{"formula": "CaO2", "sg": "C2/c", "xc": "HSE06", "calculated VBM–CBM gap [eV]": 5.20}
{"formula": "V17Fe3Sb16", "sg": "P2/m", "case": "no spin", "xc": "r²SCAN", "average volume per atom [Å3/atom]": 19.1}
{"formula": "GaMg2AgS4", "sg": "I-42m", "xc": "r²SCAN", "bulk modulus B [GPa]": 63}
{"formula": "half-Heusler CuMgSb", "xc": "r²SCAN", "mass density [g/cm³]": 5.88, "energy above the convex hull of competing phases [meV per atom]": -50, "atomisation energy per atom [eV per atom]": 3.05, "DOS at the Fermi level [per eV per atom]": 0.11}
{"formula": "ScMg2CuTe4", "sg": "I-4", "xc": "HSE06", "calculated E_g^dir [eV]": 2.71}
{"formula": "B96CO15", "sg": "R3m", "xc": "r²SCAN", "mass density [g/cm³]": 2.61, "energy above the convex hull of competing phases [meV per atom]": 3, "atomisation energy per atom [eV per atom]": 6.43}
{"formula": "Sn3Hf5", "sg": "P6_3/mcm", "xc": "r²SCAN", "bulk modulus B [GPa]": 121}
{"formula": "I-phase MoCu2S4", "xc": "r²SCAN+rVV10", "ΔE_f [eV per atom]": -0.52}
{"formula": "Mn5Si", "sg": "C2/m", "xc": "r²SCAN", "ΔE_f [eV per atom]": -0.11}
{"formula": "HgMgSr2P2F2(102)", "sg": "P-4m2", "xc": "r²SCAN+rVV10", "γ_surf [J/m^2]": 0.71}
{"formula": "ZnCu10NiGe4", "sg": "P2_1/m", "xc": "HSE06", "calculated VBM–CBM gap [eV]": 0.00}
{"formula": "Bi12HfO20", "sg": "I23", "xc": "r²SCAN+rVV10", "ΔE_f [eV per atom]": -1.55}